Computed values

crystal	system	functional	remark	result
dissociation of adsorbed NO into adsorbed N and O on Al/Ni-terminated NiAl(110)	-	RPBE//rev-vdW-DF2	not checked against measurements	reaction energy at infinite separation of the adsorbed species -2.45 eV
the reaction (EtCp)* → cyclo[C(CHCH3)CHCHCHCH]* + H* on Mo(110)	-	RPBE//rev-vdW-DF2	not checked against measurements	reaction energy at infinite separation of the adsorbed species -0.25 eV
reaction RuO(dmpd)* → RuO* + dmpd* on Ru(10-11)	dmpd: 2,4-dimethylpentadienyl	rev-vdW-DF2	this method puts whole depositions too far uphill	reaction energy at infinite separation of the adsorbed species -0.31 eV
amorphous Si3N4 with 4.3 NH2 and 4.3 NH per nm²	reaction N-H* + Ru(EtCp)(dmpd) → N-Ru(dmpd)* + EtCpH (Ru(EtCp)(dmpd) = (2,4-dimethylpentadienyl)(ethylcyclopentadienyl)ruthenium) at a full inhibitor layer of acetic acid (bound by AcOH + NH2* → C2H3O2* + NH3; 4.3 per nm²), 1.16 nm² cell	HSE06-D3(BJ)//r²SCAN+rVV10	not checked against measurements; its edge-sharing tetrahedra may be unusually reactive; one patch of a glass that a learned potential made; the slab has a lower form	E(separated products) − E(separated reactants) 2.31 eV
surface step Ir(CH₂CHCH₂)₂* + H* → Ir(CH₂CHCH₂)* + CH₃CHCH₂* on the (211) face of iridium	-	optB88-vdW//rev-vdW-DF2	this method puts whole depositions too far uphill	reaction energy at infinite separation of the adsorbed species 0.03 eV
H-transfer step from adsorbed CH₃NH to the Ni(111) surface, CH₃NH* → CH₂NH* + H*	-	optB88-vdW//rev-vdW-DF2	not checked against measurements	reaction energy at infinite separation of the adsorbed species 0.19 eV
clean copper (111) surface	reaction Co(CO)3(NO) → Co(CO)2(NO)* + CO*, cell footprint 0.88 nm²	optB88-vdW//r²SCAN+rVV10	not checked against measurements	reaction energy with the products still adsorbed, referenced to the separated reactants -1.18 eV
the reaction AlH2(Cp)* → AlH2* + (Cp)* on Al-terminated Al3Ta(110)	-	rev-vdW-DF2	this method puts whole depositions too far uphill	reaction energy at infinite separation of the adsorbed species 0.69 eV
loss of one Cl atom from adsorbed Al(CH₃)Cl to the Al/Ir-terminated IrAl(110) surface, leaving Al(CH₃)* and Cl*	-	r²SCAN+rVV10//rev-vdW-DF2	this method puts whole depositions too far uphill	reaction energy at infinite separation of the adsorbed species 0.02 eV
Si(100)-(2×1) with two Cl per dimer, one on each dimer atom	reaction SnCl4 → SnCl3* + Cl* (opening one of the surface's Si-Si bonds), cell footprint 1.18 nm²	optB88-vdW//r²SCAN+rVV10	not checked against measurements	reaction energy with the products still adsorbed, referenced to the separated reactants 1.03 eV
TiSi(210) surface reaction SiHCl₃* → SiHCl₂* + Cl* (Si-terminated slab, cell edges b < c < a)	-	r²SCAN+rVV10//rev-vdW-DF2	not checked against measurements	reaction energy at infinite separation of the adsorbed species -0.57 eV
clean Si(001)-(2×1) surface with one P substituted just below the reaction site	reaction BH3(g) → BH2* + H* (dissociative adsorption) at the two atoms of one dimer (bare Si and bare Si), cell cross-section 2.36 nm² parallel to the surface	r²SCAN+rVV10	not checked against measurements	energy of the product relative to the separated reactants -2.19 eV
H-transfer step from adsorbed CH₃C(CH₂)CH₃ to the W(110) surface, CH₃C(CH₂)CH₃* → CH₃C(CH)CH₃* + H*	-	optB88-vdW//rev-vdW-DF2	not checked against measurements	reaction energy at infinite separation of the adsorbed species -0.45 eV
surface reaction MoO₂Cl₂* + SiH₃* ⟶ MoO₂Cl* + SiH₃Cl* on the Si-terminated tetragonal MoSi₂(112) slab	-	RPBE//rev-vdW-DF2	this method puts whole depositions too far uphill; the surface itself rearranges	reaction energy at infinite separation of the adsorbed species -0.13 eV
reaction Sc(CH3CH(CH2)CH3)Cl2* → Sc(CH3C(CH2)CH3)Cl2* + H* on Al/Sc-terminated Al3Sc(111)	-	rev-vdW-DF2	this method puts whole depositions too far uphill	reaction energy at infinite separation of the adsorbed species -0.10 eV
loss of one H atom from adsorbed CH₃CCH₃ to the Co/Si-terminated CoSi(100) surface, leaving CH₃CCH₂* and H*	-	RPBE//rev-vdW-DF2	not checked against measurements	reaction energy at infinite separation of the adsorbed species -0.11 eV
reaction hfac* → CHC(CF3)O* + CF3CO* on Rh(111)	hfac: hexafluoroacetylacetonate	rev-vdW-DF2	not checked against measurements	reaction energy at infinite separation of the adsorbed species -0.02 eV
a-SiO₂ with 4.1 OH/nm²	reaction O-H* + O-InMe2* → (O)2InMe* + CH4 (later ligand exchange; following O-H* + InMe3 → O-InMe2* + CH4; the grafted In is bonded to one O of the surface), cell cross-section 1.45 nm² parallel to the surface	rev-vdW-DF2//r²SCAN+rVV10	not checked against measurements; one patch of a glass that a learned potential made	net reaction energy to the desorbed, separated products -0.11 eV; reaction energy, final state = products on the surface before desorption 0.05 eV
breakdown of Si(CH₃)(CHCH₂) already adsorbed on Al-terminated θ-CuAl₂(001) into co-products SiCHCH₂* and CH₃*	-	RPBE//rev-vdW-DF2	not checked against measurements	reaction energy at infinite separation of the adsorbed species 0.51 eV
TiN (100), bare	reaction SiMe2(nBu)(NMe2) → SiMe2(nBu)* + NMe2* (SiMe2(nBu)(NMe2) = butyl(dimethylamino)dimethylsilane), cell footprint 1.16 nm²	optB88-vdW//r²SCAN+rVV10	not checked against measurements	E(adsorbed products) − E(separated reactants), with the surface annealed -0.50 eV
reaction cyclo[CH2CH2CH2CH2CH]* → cyclo[CH2CH2CH2CHCH]* + H* on Ni/Si-terminated NiSi(010) (axes b < a < c)	-	rev-vdW-DF2	not checked against measurements	reaction energy at infinite separation of the adsorbed species -0.48 eV
surface reaction Mo((CH₃)₃CN)(NH₂)(ads) → Mo(NH₂)(ads) + (CH₃)₃CN(ads) on Mo/N-terminated β-Mo₂N(001)	-	rev-vdW-DF2	this method puts whole depositions too far uphill; the program warned about an electronic state	reaction energy at infinite separation of the adsorbed species 1.04 eV
surface reaction HF(ads) → F(ads) + H(ads) on Si-terminated NiSi₂(111)	-	optB88-vdW//rev-vdW-DF2	not checked against measurements	reaction energy at infinite separation of the adsorbed species -1.70 eV
scission of chemisorbed CH₃CH₂CH₂ into adsorbed CH₃CHCH₂ and adsorbed H on CsCl-type RuSi(110) with Ru/Si termination	-	optB88-vdW//rev-vdW-DF2	not checked against measurements	reaction energy at infinite separation of the adsorbed species 0.00 eV
elementary step C₂H₆* → 2CH₃* on HfN(100) (Hf/N-terminated)	-	optB88-vdW//rev-vdW-DF2	not checked against measurements; the program warned about an electronic state	reaction energy at infinite separation of the adsorbed species -0.64 eV
monoclinic HfO₂(1̄11) ALD starting surface with 2.3 terminal hydroxyls and 2.3 bridging hydroxyls (OH) per nm²	reaction O-HfCl3* + OH → O-HfCl2(OH)* + Cl (ligand's substitution by a radical; following O-H* + HfCl4 → O-HfCl3* + HCl; the grafted Hf is bonded to two O and one OH of the surface), cell cross-section 1.31 nm² parallel to the surface	rev-vdW-DF2//r²SCAN+rVV10	not checked against measurements	E(separated products) − E(separated reactants) -0.95 eV
the reaction Al(C2H5)3* + RhF6* → Al(C2H5)3F* + RhF5* on Al/Rh-terminated RhAl(110)	-	RPBE//rev-vdW-DF2	this method puts whole depositions too far uphill; a bond is so stretched that an adsorbate may be little more than its pieces	reaction energy at infinite separation of the adsorbed species -3.38 eV
model Ru native oxide: disordered RuO₂ overlayer on Ru(0001), 3.8 OH per nm²	reaction Hf(NMe2)4 → C8H23HfN4* + H* (by C-H scission; Hf(NMe2)4 = tetrakis(dimethylamido)hafnium), cell footprint 1.57 nm²	r²SCAN+rVV10	not checked against measurements; one patch of a glass that a learned potential made; other bonds change too	E(adsorbed products) − E(separated reactants), with the surface annealed -3.46 eV
reaction of adsorbed AlH(CH₃)₂Br with adsorbed TiBr₃ to give adsorbed Ti(CH₃)Br₃ and adsorbed AlH(CH₃)Br on Al-terminated γ-TiAl(110)	-	r²SCAN+rVV10//rev-vdW-DF2	this method puts whole depositions too far uphill; a bond is so stretched that an adsorbate may be little more than its pieces; the energy of spin polarization is rev-vdW-DF2's; the slab's lower magnetic state isn't used	reaction energy at infinite separation of the adsorbed species -0.30 eV
bare amorphous Al2O3	reaction O-[C4H12NSi]* + HfCl4 → O-HfCl3* + [C4H12NSi]Cl* at a full inhibitor layer of (dimethylamino)trimethylsilane (bound by SiMe3(NMe2) → SiC4H12N* + CH3*; 0.9 per nm²), 1.11 nm² cell	HSE06-D3(BJ)//r²SCAN+rVV10	not checked against measurements; one patch of a glass that a learned potential made	reaction energy with the products still adsorbed, referenced to the separated reactants -1.42 eV
surface decomposition of SiHN(CH₃)₂* to SiN(CH₃)₂* + H* on the Si termination of TiSi₂(111) in the C54 phase	-	RPBE//rev-vdW-DF2	not checked against measurements	reaction energy at infinite separation of the adsorbed species 0.33 eV
the reaction Ru(C2H5)Cl(CO)3* → Ru(C2H4)Cl(CO)3* + H* on Al-terminated RuAl(100)	-	rev-vdW-DF2	this method puts whole depositions too far uphill	reaction energy at infinite separation of the adsorbed species 0.40 eV